Calculations on W4Se5O3 (space group Cm) with rev-vdW-DF2 (remark: doubtful) yield an average electron effective mass of 0.52 m0. With HSE06+D3, we obtain for C6H10F6N2Si (space group P2/c) (at 8 GPa) an average electron effective mass of 1.43 m0. With DFT (PBEsol), we obtain for tetragonal calcium aluminum telluride (CaAl2Te4) (space group I422) (+1% isotropic strain within the (110) plane) an average electron effective mass of 0.27 m0. With DFT (PBEsol), we obtain for orthorhombic magnesium beryllium nickel sulfide (Mg5BeNiS8) (space group Immm) (remark: doubtful: the gap is so narrow that the bands may be inverted) an average electron effective mass of 0.48 m0. With DFT (r2SCAN), we obtain for rhombohedral magnesium cadmium zinc telluride (MgCd2ZnTe4) (space group R3m) (-0.75% isotropic strain within the (0001) plane) an average electron effective mass of 0.13 m0. Calculations on Cs3LuF6 (space group Fm-3m) with MS2 yield an average electron effective mass of 0.48 m0. With DFT-LDA, we obtain for NaLiBeGeSe4 (space group I-4) an average electron effective mass of 0.60 m0. Calculations on rhombohedral MgLa2SiO6 (space group R-3) with SCAN yield an average electron effective mass of 0.91 m0. With DFT (PBEsol), we obtain for tetragonal KCu2PO4 (space group I-42m) an average electron effective mass of 0.42 m0. Calculations on monoclinic Ga2Al4P3As3 (space group Pm) (-0.5% isotropic strain within the (001) plane) with DFT (PBEsol) yield an average electron effective mass of 0.33 m0. With DFT (PBEsol), we obtain for tetragonal potassium aluminum telluride (KAlTe2) (space group P4_2/m) (-1.5% isotropic strain within the (001) plane) an average electron effective mass of 0.69 m0. Calculations on trigonal ordered GaTe0.5Se0.5 (space group P-3m1) with HSE06+D3(BJ) yield an average electron effective mass of 0.14 m0. When SiO2 (amorphous) is measured, the electron mass is 0.5 m_e (film, tunnelling effective mass, thermally grown thin oxide, Fowler-Nordheim tunnelling). With N12, we obtain for orthorhombic tridymite (silica) (space group C222_1) (+3.6% [001]/[100] shear strain) an average electron effective mass of 0.62 m0. With AK13, we obtain for orthorhombic magnesium lead mercury telluride (MgPb2Hg2Te5) (space group Imm2) (remark: doubtful) an average electron effective mass of 0.60 m0. With DFT (r2SCAN), we obtain for In2AlGaSe4 (space group P1) (+1.6% biaxial strain in the (010) plane) an average electron effective mass of 0.19 m0. With DFT (r2SCAN), we obtain for orthorhombic Cd2Pb2S2SeTe (space group Amm2) (in the Cd2Hg2S2SeTe lattice) an average electron effective mass of 0.31 m0. Calculations on triclinic C12H16NiO2S8 (space group P-1) (at 4 gigapascals) with DFT (r2SCAN) yield an average electron effective mass of 1.59 m0. Calculations on orthorhombic carbon monoxide (space group Pnma) (at 2 gigapascals) with rev-vdW-DF2 yield an average electron effective mass of 1.13 m0. Experimentally, ZnS (phase not stated) has an electron mass of 0.28 m_e (at Γ). With DFT-LDA, we obtain for 15R-zinc sulfide an average electron effective mass of 0.17 m0. Calculations on CaBi2O6 (space group P-31m) (+1% biaxial strain in the (10-10) plane) with TM yield an average electron effective mass of 0.34 m0. With AM05, we obtain for monoclinic Mg3Y2LuN3O3 (space group C2/m) an average electron effective mass of 0.22 m0. With r2SCAN+D3(BJ), we obtain for demicheleite-(Br) (bismuth sulfobromide) (+3.6% isotropic strain within the (010) plane) an average electron effective mass of 0.43 m0. Calculations on monoclinic Cd3SbBr3 (space group Pm) with DFT (PBEsol) yield an average electron effective mass of 0.14 m0. With DFT (r2SCAN), we obtain for an isolated sheet of NbSe2Cl2 (uniaxial strain of +1% in the sheet plane, transverse to the shortest primitive vector) an average electron effective mass of 1.47 m0. Calculations on I2Br (space group C2) (-0.5% uniaxial strain along [100]) with HSE06+D3 (remark: doubtful: it relaxed to a cell whose proportions differ from the given one's by over 8%) yield an average electron effective mass of 0.95 m0. With LMBJ, we obtain for Na3TeF (space group Pm-3m) (+0.5% biaxial strain in the (001) plane) an average electron effective mass of 0.37 m0. With hybrid DFT (HSE06), we obtain for rhombohedral Pb2GeCl6 (space group R-3m) an average electron effective mass of 0.73 m0. With BLYP, we obtain for ZnInPSe (space group R3m) an average electron effective mass of 0.04 m0. With MS2, we obtain for Ba2AlTaO6 (space group Fm-3m) an average electron effective mass of 0.89 m0. Calculations on monoclinic barium strontium palladium telluride (Ba3SrPd4Te4) (space group C2) (+1.5% (010) biaxial strain, out-of-plane dimension fixed) with DFT (r2SCAN) yield an average electron effective mass of 0.15 m0. Calculations on Mg2PbCl6 (space group P-31m) (+3% biaxial strain in the (0001) plane) with hybrid DFT (HSE06) yield an average electron effective mass of 0.78 m0. Calculations on monoclinic TiSi2O6 (space group C2) with rSCAN (remark: doubtful) yield an average electron effective mass of 6.87 m0.